Computed values

Q: What does DFT-HSE06 give for ordered Si$_{0.4}$Ge$_{0.6}$ (C2/m)?
A: The calculated VBM–CBM gap is 1.07 eV.
As measured, Si0.4Ge0.6 (alloy, amorphous) has an optical gap of 1.41 eV (film, hydrogenated alloy).

Q: What does DFT-r2SCAN give for MgSeO4 (I-4) (+1.5% biaxial strain in the (001) plane, other dimensions held)?
A: The softest optical mode frequency at q = 0 (negative if unstable) is 95.45 1/cm, the direction-averaged optical dielectric constant is 2.079, the directionally averaged long-wavelength refractive index is 1.442 and the extraordinary minus ordinary refractive index is 0.003.

Task: estimate the MACE-MPA-0 (machine-learned potential) result for NaLiTeO4 (I-4) (remark: doubtful: it relaxed to a cell whose proportions differ from the given one's by over 8%).
Answer: Voigt–Reuss–Hill shear modulus 12.23 GPa, Young's modulus (Voigt–Reuss–Hill average) 32.39 GPa, C$_{11}$ 54.76 GPa, C$_{12}$ 22.56 GPa, C$_{13}$ 25.23 GPa and C$_{33}$ 31.67 GPa

Task: estimate the vdW-DF2 result for wurtzite ZnS (P63mc).
Answer: calculated VBM–CBM gap 1.59 eV
In experiments on it, the band gap is 3.91 eV (2H, 2 K, gap at Gamma).

Task: estimate the DFT-r2SCAN result for Li$_3$TaS$_3$Te (R3m).
Answer: ρ 2.985 g/cm3, mean nearest-neighbor separation 2.389 Å, a 9.034 Å, lattice parameter c 10.05 Å and average of the 3 shortest interatomic distances from the Ta site 2.270 Å

Q: What does PET-OMat-S (machine-learned potential) give for ordered ScZr$_{0.5}$Ti$_{0.5}$Au$_4$ (I4/mmm)?
A: The C$_{44}$ is 58.82 GPa, the VRH Poisson's ratio is 0.335, the v$_L$ (polycrystal) is 3.806 km s⁻¹, the aggregate shear-wave velocity V$_S$ is 1.898 km s⁻¹ and the Debye temperature from elastic constants is 240.2 K.

Task: estimate the DFT-HSE06 result for KGeO$_6$I (P312) (+1.2% uniaxial strain along [1-100]).
Answer: calculated VBM–CBM gap 4.71 eV

Q: What does DFT-HSE06 give for Ti$_4$RhPd (P4/mmm) (-2% biaxial strain in the (001) plane)?
A: The average DOS within approximately ±0.2 eV of the Fermi level is 0.369 states/eV per atom, the strain energy per atom is 4.669 meV per atom and the average in-plane stress (tensile positive) is -2.182 GPa.

Q: What does r2SCAN+SOC give for Ta$_3$TiV$_2$C$_6$ (P4mm)?
A: The enthalpy of formation is -0.72 eV per atom.

Task: estimate the PET-OMat-S (machine-learned potential) result for HgGa$_4$As$_4$Te (R3m).
Answer: enthalpy of formation -0.25 eV per atom

Q: What does HISS give for La$_3$Cd$_2$ (I4/mmm)?
A: The mean atomic volume is 33.0 A^3/atom.

Q: What does optB88-vdW give for Hg$_2$V$_2$O$_7$ (C2/m) (remark: doubtful: it includes the strain energy of another functional's geometry)?
A: The enthalpy of formation is -1.96 eV per atom.